First-principles data

compound	symmetry	system	method	result
A15 V3Sn	Pm-3n	-1% uniaxial strain along [110]	DFT-HSE06	lowest optical phonon frequency at Γ (imaginary shown as negative) 87.67 1/cm
ZnPbP2	I-42d	+3% biaxial strain in the (001) plane, other dimensions held	DFT-r2SCAN	lowest optical phonon frequency at Γ (imaginary shown as negative) 65.78 1/cm
Mg7CdO8	R-3m	-	DFT-PBEsol	lowest optical phonon frequency at Γ (imaginary shown as negative) 70.60 1/cm; κl,avg (300 K) 14.65 W m-1 K-1; lattice thermal conductivity κ⊥ (normal to c) at 300 K 18.05 W m-1 K-1; phonon thermal conductivity along the c-axis at 300 K 7.862 W m-1 K-1; directionally averaged lattice thermal conductivity at 300 K without isotope scattering 15.56 W m-1 K-1
CdZnIn4O8	F-43m	-	DFT-r2SCAN	lowest optical phonon frequency at Γ (imaginary shown as negative) 81.30 1/cm; κl,avg (300 K) 10.04 W m-1 K-1; directionally averaged lattice thermal conductivity at 300 K without isotope scattering 10.12 W m-1 K-1